orthorhombic cadmium orthosilicate in Pnma by HSE06 with spin-orbit coupling where it matters, at 300 K → n-type DOS effective mass m_d* at the HSE06 level 0.38 m₀
hexagonal CaB2C6 in P6/mmm by DFT (r2SCAN) → bulk elastic modulus 141 GPa
orthorhombic Re5Co in Cmmm by DFT (r2SCAN) → mean atomic volume 14.0 Å^3/atom
orthorhombic DyPt3Si2 in Imma by DFT (r2SCAN) → formation energy per atom -0.94 eV atom⁻¹
cubic ordered Mg0.75Hg0.25Te in P-43m, H interstitial defect (H_{i}) by r2SCAN+rVV10, against HSE06's band edges → ionization energy of the deepest defect level, measured from the nearer band edge 0.65 eV, position of the defect's donor level below E_CBM 0.65 eV, acceptor level above the VBM 1.33 eV, formation energy of H_i⁺ at the VBM 0.56 eV
In3GaO6 in Ia-3 by DFT (r2SCAN) → mean atomic volume 12.3 Å^3/atom
monoclinic Ag2CdGeTe2Se2 in C2 by r2SCAN+rVV10 → mean atomic volume 28.5 Å^3/atom
orthorhombic Zn3CrN4 in Pmn21 by DFT (r2SCAN) → density 5.60 g cm⁻³, E_hull (compound itself excluded from the hull) -36 meV per atom, cohesive energy 3.65 eV atom⁻¹
monoclinic PbMg7Cd16Se16S8 in Pm by HSEsol → calculated band gap including spin-orbit coupling 1.72 eV, density 4.84 g cm⁻³, E_hull (compound itself excluded from the hull) 57 meV per atom
tetragonal CuZn2AlSe4 in I-42m by derived from a search for surface states (r2SCAN) (remark: may differ on a face or cut of like energy) → bulk bandgap retention at the surface with a semilocal functional 100 %
Cu2Ta4O11 in C2/c, compare: mixture by DFT-PBEsol → volume calculated with the PBEsol functional 12.26 Å^3/atom, PBEsol formation energy -2.418 eV atom⁻¹
tetragonal Hf5Zn3 in P4/mmm by DFT (r2SCAN) → magnetic moment 0.00 Bohr magnetons per atom
monoclinic Y2Sc3Rh2(20-1) surface in C2/c by DFT (r2SCAN) → γ_surf 1.33 J/m^2
tetragonal gold(I) bromide in P42/ncm by DD-r2SCANH with spin-orbit coupling → offset of the lowest direct gap above the band gap computed with DD-r²SCANH 0.00 eV
orthorhombic HgSnBi2(001) surface in Pmmn by RPBE (remark: relaxed again to a volume 9% larger than its try's) → hydrogen adsorption energy calculated with the RPBE functional 0.34 eV
hexagonal Ca3SbBO3 in P63/mmc, F interstitial defect (F_{i}) by r2SCAN, against HSE06's band edges → acceptor level above the VBM 0.96 eV, ionization energy of the deepest defect level, measured from the nearer band edge 0.96 eV
LiSc16Co24Ir7 in C2/m by DFT (r2SCAN) → magnetic moment 0.00 Bohr magnetons per atom
triclinic Bi4Cu4W7TeO32 in P1 by hybrid DFT (HSE06) → magnetic moment 0.00 Bohr magnetons per atom
monoclinic Ag2ZnSiO4 in Pc by the study of doping limits (r2SCAN, against HSE06's band edges) → n-type doping limit (E_CBM − E_F) 0.14 eV, E_F − E_V at the p-type doping limit 0.86 eV
orthorhombic Y2ZrN in Immm by DFT (r2SCAN) → shear modulus of elasticity 32 GPa, Young's modulus 85 GPa
orthorhombic Sc3Rh4Si4 in Immm by DFT (r2SCAN) → mean atomic volume 15.5 Å^3/atom
RbBaTaS4 in Pnma by the study of doping limits (r2SCAN, against HSE06's band edges) → n-type doping limit (E_CBM − E_F) 0.90 eV, E_F − E_V at the p-type doping limit 0.59 eV
RbBaAg2Te4 in I4mm by DFT (r2SCAN) → formation energy per atom -0.87 eV atom⁻¹
ZnBe2Te3 in Cc by hybrid DFT (HSE06) → calculated direct gap E_g^dir 3.12 eV